Computed values

With DFT-r2SCAN, we obtain for orthorhombic Ta2WMo3 (space group Amm2, orthorhombic) a magnetic moment per atom of 0.00 Bohr magnetons per atom.
Calculations on orthorhombic Sm3IrO7 (space group P212121, orthorhombic) with DFT-r2SCAN (remark: 4f moments left out) yield a maximum magnetic moment on an individual atom of 0.79 μB, a volume magnetization μ0M of 0.00 T and a min(E_non-FM) − EFM of -4 meV per magnetic atom.